EuNiSi₂ (Cmcm), (0 0 1)-oriented surface, slab thickness = 8.0 Å / HSE06 (remark: not the ground state) / calculated bandgap energy 0.00 eV
Zr₂VCo₃ (P6₃/mmc), (101̄0)-oriented surface, slab thickness = 8.7 Å / SevenNet-l3i5 (machine-learned potential) / surface energy γ 1.88 J/m^2